Calculations on the recoil ejection of F from the surface of GaN(0001), with three F for every four top Ga atoms (kick along the outward normal to the F atom, which has 1 F-Ga bond to the surface and is outermost, 1.05 nm² cell at 0 K) with r2SCAN molecular dynamics (remark: not checked against measurements) yield an energy threshold for recoil-induced ejection (E<sub>thr</sub>) of 5.73 eV and a threshold recoil energy / frozen-atom removal energy of 1.03.